## LaInSe2 (R-3m), same cell size and shape as YInSe2
hybrid DFT (HSE06) results
calculated band gap: 0.51 eV

## LiBaOH (P4/nmm)
DFT (LDA) results
calculated band gap: 2.03 eV

## KBr (potassium bromide) (Cmcm)
DSH+SOC results
calculated band gap: 7.80 eV
experiment: KBr (phase not stated): band gap 7.4 eV (from Wannier series limit, n=1 and 2 lines, optical exciton series)

## Hf3TaS6TeSe (Cm)
r²SCAN+rVV10 results
calculated band gap: 0.00 eV

## Hf2ZrS3Se3 (P3m1)
r²SCAN+D3(BJ) results
calculated band gap: 0.59 eV

## Sc2Se3 (Immm)
SCAN+rVV10 results
calculated band gap: 0.94 eV
experiment: Sc2Se3 (Fddd): band gap 2.13 eV

## Ga3Al2AsSb4 (Imm2), under uniaxial strain of -1.5% in the [010] direction
optB88-vdW results
calculated band gap: 0.26 eV

## YPb2BiO6 (C2/m), same cell size and shape as YPb2SbO6
MGGAC results
calculated band gap: 2.25 eV

## CuGeBiTe (R3m)
HSE12s results
calculated band gap: 0.00 eV

## BaCd5 (P6/mmm)
hybrid DFT (HSE06) results
calculated band gap: 0.00 eV

## ScAgGa (Imm2)
HSE03 results
calculated band gap: 0.00 eV

## Ca2AgO6I (R3), +4.5% uniaxial strain along [1-100]
DFT (PBEsol) results
calculated band gap: 1.13 eV

## MgGeSe2 (R-3m)
hybrid DFT (HSE06) results
calculated band gap: 1.20 eV

## In3SnPb2Sb3 (R3)
hybrid DFT (HSE06) results
calculated band gap: 0.00 eV

## MgHf3N4 (Pm-3m), shear strain of +3.6% between the [001] and [110] directions
hybrid DFT (HSE06) results
calculated band gap: 0.00 eV

## Zn3AsBr3 (Pm)
DFT (r2SCAN) results
calculated band gap: 1.64 eV

## KC (Immm)
DD-r²SCANH results
calculated band gap: 6.53 eV

## AlSiP (R3m)
SCAN+rVV10 results
calculated band gap: 1.40 eV

## PbO2 (P42/mnm), on the lattice of SnO2
hybrid DFT (HSE06) results
calculated band gap: 1.27 eV
experiment: unstrained PbO2 (β, P42/mnm): optical gap 1.7 eV

## Ni2Te (Cmcm)
hybrid DFT (HSE06) results
calculated band gap: 0.00 eV

## Mo4W5 (P-3m1), same cell size and shape as Ta4W5
DFT (r2SCAN) results
calculated band gap: 0.00 eV

## La3Rh2In3 (P-62m)
DFT (r2SCAN) results
calculated band gap: 0.00 eV

## La2PtNiB2N2 (P-4m2)
PBEsol+DMFT results
calculated band gap: 0.00 eV

## NiAl (nickel monoaluminide) (Pmmn)
r²SCAN+SOC results
calculated band gap: 0.00 eV
experiment: NiAl (CsCl structure, Pm-3m): band gap 0 eV (metallic, no gap)

## LiCdBi (F-43m)
DFT (PBEsol) results
calculated band gap: 0.00 eV

## Rh2In3 (P-3m1), under an applied pressure of 16 GPa
HSE03 results
calculated band gap: 0.00 eV

## In3As2Sb (Imm2)
HISS results
calculated band gap: 0.47 eV

## Li (lithium metal) (Im-3m), under uniaxial strain of -1.2% in the [001] direction
hybrid DFT (HSE06) results
calculated band gap: 0.00 eV
experiment: unstrained Li (bcc, Im-3m): band gap 0 eV (a metal, no gap)

## Sc3Co2Ga (P4/mmm)
optB86b-vdW results
calculated band gap: 0.00 eV

## In3GaAlP5 (Cm), under an applied pressure of 4 GPa
Hartree-Fock results
calculated band gap: 7.46 eV

## AlPS4 (aluminum thiophosphate) (I-4)
PBEsol+D3 results
calculated band gap: 2.22 eV

## KNO2 (potassium nitrite) (Cm)
hybrid DFT (HSE06) results
calculated band gap: 4.52 eV